{"compound": "Ge2Lu2O7", "space_group": "P-1", "system": "germanium self-interstitial", "method": "r2SCAN with HSE06 band edges", "zero-phonon transition energy for hole capture by the q = 0 defect [eV]": 3.13, "d_FC (hole capture, initial charge state 0) [eV]": 1.38, "mean phonon energy ħω for hole capture at q = 0 [meV]": 43, "classical NMP hole-capture barrier (initial charge state 0) [eV]": 0.55, "emission peak energy for radiative hole capture in charge state 0 [eV]": 1.74, "emission bandwidth at 300 K for hole capture by a center of charge 0 [eV]": 0.70}